DFT results

A native Mg interstitial (Mg_i) in magnesium orthosilicate in Cmc21 (at the chemical potential limit most favorable to the defect) was studied in r2SCAN with HSE06 band edges (remark: further charges may be stable), where its defect formation enthalpy with the Fermi energy at midgap equals 3.93 eV.
Within DD-RSH-CAM, a missing O atom (V_O) in anti-K2NiF4-type Ca4Sb2O (remark: further charges may be stable) is found to have a (2+/+) defect level above the top of the valence band of 0.06 eV, a (2+/+) defect level below the bottom of the conduction band of 1.67 eV, a (+/0) defect level above the top of the valence band of 1.10 eV and a donor ionization energy (+/0) of 0.63 eV.
Within DD-RSH-CAM, substitutional Co on the Cu site (Co_Cu) in lanthanum copper sulfide LaCuS2 in P21/c is found to have a (+/0) defect level above the top of the valence band of 2.05 eV and a donor ionization energy (+/0) of 0.41 eV.
the rubidium iridium oxide Rb3IrO6 in P4/mnc was studied in r2SCAN meta-GGA, where its electric field gradient Vzz at Ir equals 4.40 ×10²¹ V/m², its Ir quadrupolar asymmetry parameter ηQ equals 0.00, its abs(CQ) for Ir equals 86.8 MHz and its highest NQR transition frequency for Ir equals 43.4 MHz.
A missing N atom (V_N) in non-crystalline SiN1.333 (site-averaged) was studied in HSE06 hybrid DFT (remark: this method missed its lab check in oxides; a learned potential made the glass; only 3 of 12 sites gave a value), where its vertical charge transition level above the VBM, charge +2 to +3 equals -0.79 eV and its vertical charge transition level below the CBM, charge +2 to +3 equals 4.95 eV.
the potassium sodium bismuth chloride KNaBiCl6 in P312 was studied in r2SCAN+rVV10, where its energy above hull (E_hull) equals 84 meV/atom, its cohesion energy equals 2.89 eV per atom, its mass per unit volume equals 2.93 g cm⁻³ and its E_form (SOC) equals -1.458 eV per atom.
ZnSc2GeO6 in R3 was studied in r2SCAN meta-GGA, where its rms displacement of Zn along c at 298 K equals 0.108 Å, its u_rms of Zn perpendicular to c at 298 K equals 0.076 Å, its rms displacement of Sc along c at 298 K equals 0.070 Å, its u_rms of Sc perpendicular to c at 298 K equals 0.066 Å, its rms displacement of Ge along c at 298 K equals 0.063 Å and its u_rms of Ge perpendicular to c at 298 K equals 0.060 Å.
the strontium rhodium iridium germanide Sr2RhIr3Ge4 in P-4m2 was studied in r2SCAN meta-GGA, where its electric field gradient Vzz at Rh equals 1.87 ×10²¹ V/m².